DFT (r2SCAN) gives VRe2Al (space group Fm-3m) a mass per unit volume of 13.42 g/cm^3, an energy above the convex hull of competing phases of 106 meV/atom, an E_coh of 6.13 eV/atom and a D(EF) of 0.58 per eV per atom. DFT (r2SCAN) predicts that Ca2Cd3Zn (space group #194) has a mass per unit volume of 5.67 g/cm^3, an energy above the convex hull of competing phases of 26 meV/atom, an E_coh of 1.81 eV/atom and a D(EF) of 0.44 per eV per atom.